First-principles data

- SiO2 film on (1-100)-oriented 4H-SiC, Si atom (bonded to 4 O at 1.58 to 1.84 Å; 3.2 Å from the defect's centre; 5.9 Å into the amorphous SiO2 from the other interface) at an O vacancy (charge +2; 4.6 Å into the amorphous SiO2 from the interface) in a stack: HSE06 ΔSCF (remark: atoms' shifts narrowly missed their lab check; one small model of the interface; atoms move off their sites; the frozen core made Si's shifts 12% too large in test molecules; not converged with the cell's size) Si 2p core-level shift relative to the same atom in the defect-free structure 1.58 eV